Crystal	Space group	Case	Method	Remark	Result
amorphous indium zinc oxide with an atomic In:Zn ratio of 1:1	-	metal with the most spin at interstitial H (charge 0; with a neutral H atom or a hole on O)	DFT-r2SCAN	a learned potential made the glass; the isotropic part lacks core polarization; such forms are almost never the stable ones; most sites ionize in HSE06	isotropic ⁶⁷Zn hyperfine coupling (mean over 10 sites where that is Zn) -41.0 MHz; isotropic ⁶⁷Zn hyperfine coupling (lowest of 10 sites where that is Zn) -65.0 MHz; isotropic ⁶⁷Zn hyperfine coupling (highest of 10 sites where that is Zn) -26.0 MHz; scatter (1σ) of the isotropic ⁶⁷Zn hyperfine coupling (over 10 sites where that is Zn) 14 MHz
Zr-doped t-HfO2 (P42/nmc, 75% Zr on cation sites)	-	zero external stress, random alloy modelled by one Zr24Hf8O64 SQS	DFT-HSE06	not checked against measurements	average high-frequency dielectric constant ε∞ 4.67
ionization of [Co(H2O)6]²⁺ in water to H⁺ and the conjugate base [Co(OH)(H2O)5]⁺	-	-	PBE0-D3(BJ)/SMD//B3LYP-D4 with 12 explicit outer waters	the same calculation in ωB97M-V/SMD missed its lab check; the method's mean absolute error on like measurements is 2.2 log units	pKa (25 °C) 5.7
amorphous indium gallium oxide with an atomic In:Ga ratio of 3:1	-	O atom (bonded to 4 In at 2.14 to 2.24 Å), quenched, defect-free, sample ID 1	HSE06 on r²SCAN geometries	such values missed their lab check; a learned potential made the glass	nuclear quadrupole coupling constant C_Q of ¹⁷O 2.28 MHz
aqueous [MoO3(C2H2O3)]²⁻	-	distorted trigonal bipyramidal, singlet, ligand bound by 1 alcohol O and 1 carboxyl O; ligand, in any protonation state: glycolate	B3LYP-D4/C-PCM with no outer waters	-	bond length from Mo to the ligand's alcohol O 1.969 Å; molybdenum–carboxyl oxygen bond length 2.339 Å; r(Mo-oxo) 1.747 Å
clean silicon (100) with p(2×2) buckled dimers versus amorphous HfO2 with OH groups at a density of 6.7 nm⁻²	-	initial uptake of PCl3 with no inhibitor, precursor partial pressure 10 Pa	transition-state theory on r²SCAN+rVV10 (no better than guessing on published processes)	this method missed its lab check on sticking probabilities; first steps on ideal surfaces, not a film's selectivity; one patch of a glass that a learned potential made; the limits are for a further step that takes 1 s or no time; this approach missed its lab check on selectivity; uptake on bare Si may be too high	log10 relative uptake rate (bare Si vs. HfO2, 500 °C, lower limit) 2.8; upper limit on the base-10 logarithm of the ratio of precursor uptake rates on bare silicon versus HfO2 at 500 °C 3.9
aqueous conversion of [Sb(C2O4)(OH)(H2O)] (distorted seesaw, singlet, ligand bound by 2 carboxyl O) to [Sb(C2O4)(OH)] (trigonal pyramidal, singlet, ligand bound by 2 carboxyl O)	-	balanced by liquid water; ligand, in any protonation state: oxalate	PBE0-D3(BJ)/SMD//B3LYP-D4 with no outer waters	not checked against measurements	ΔG⦵ at 25 °C 9.3 kJ/mol
interstitial hydrogen in amorphous indium gallium zinc oxide (In:Ga:Zn = 1:4:1)	-	sample #6, 174 atoms	HSE06 + transition-state theory with r²SCAN prefactors	a learned potential made the glass; the activation energy is too high, to judge by measurements	base-10 logarithm of the defect diffusivity in cm²/s at 100 °C in the +1 charge state -21.0; base-10 logarithm of the defect diffusivity in cm²/s at 200 °C in the +1 charge state -16.7; base-10 logarithm of the defect diffusivity in cm²/s at 300 °C in the +1 charge state -14.0; base-10 logarithm of the defect diffusivity in cm²/s at 400 °C in the +1 charge state -12.0
cubic Mo3Si	No. 223	hydrogen interstitial, p(H2) = 1 bar, compound formation neglected	r²SCAN+rVV10 on rescaled r²SCAN geometries	not checked against measurements	log₁₀ solubility of H (H/host atomic ratio) at 100 °C -18.3; log₁₀ solubility of H (H/host atomic ratio) at 400 °C -11.6; log₁₀ solubility of H (H/host atomic ratio) at 800 °C -8.4
reaction Ru(cyclo[C(CH2CH3)CCHCHCH])(EtCp)* → Ru(EtCp)* + cyclo[C(CH2CH3)CCHCHCH]* on Ru(10-15)	-	-	rev-vdW-DF2	this method puts whole depositions too far uphill	reaction energy with each species adsorbed separately -0.32 eV
Mo(NtBu)2(NMe2)2 adsorbed on W(110), with half a layer of O in threefold hollows (2×1)	-	coverage 0.59 per nm², intact	r²SCAN+rVV10	not checked against measurements	binding energy to the surface (negative if bound) -2.31 eV
bond scission of adsorbed CCHCHCHCC that gives CCCHCHCC* and H* on molybdenum (111)	-	-	harmonic transition-state theory on rev-vdW-DF2	this method missed its lab check on barriers	log10 of the forward rate constant in s⁻¹ at 200 °C 8.5; log10 of the forward rate constant in s⁻¹ at 300 °C 9.4; log10 of the forward rate constant in s⁻¹ at 400 °C 10.0; log10 of the reverse rate coefficient in s⁻¹ per surface site at 300 °C, for unit coverages of the reacting species 3.0